Formula  Symmetry  System  Functional  Remark  Mean electron effective mass [electron masses]  lab value
Hf2 O8 Ti1 Zr1  P-42m  biaxially strained by -1% in the (001) plane  DFT-r2SCAN  -  2.10  -
Mg2Cd2Zn3S7  Cm  -  AM05  -  0.19  -
As3 Bi1 Ca3 Mg6 Sb2  P31m  -  BEEF-vdW  -  0.13  -
Al1 O8 Rb1 Se2  P-3m1  -  PBEsol+D3  -  0.47  -
orthoenstatite-type MgGeO<sub>3</sub>  -  biaxially strained by -1.5% in the (001) plane  DFT-r2SCAN  -  0.39  -
monoclinic Ga<sub>2</sub>S<sub>3</sub>  Cc  -  DFT-PBEsol  -  0.22  -
C<sub>10</sub>H<sub>22</sub>MnN<sub>4</sub>O<sub>16</sub>P<sub>4</sub>  P-1  7.5 GPa  SOGGA  doubtful  5.74  -
Mo3WTe8  Imm2  -0.8% uniaxial strain along [100]  r2SCAN+rVV10  doubtful  0.50  -
Li2MgCdSb2  P-4m2  on the lattice of Li2MgCdBi2  rMGGAC  doubtful  0.31  -
Bi2 Ga1 La1 O6  R3  -  WC  -  0.79  -
R-Nb<sub>2</sub>O<sub>5</sub>  C2/m  +1.2% uniaxial strain parallel to [001]  DFT-HSE06  -  0.69  Nb2O5 (α): electron mass 4 m_e (oxygen-deficient, n-type, Seebeck effect)
C<sub>4</sub>H<sub>8</sub>N<sub>3</sub>O<sub>4</sub>P  P1  3 GPa  LMBJ  doubtful  3.27  -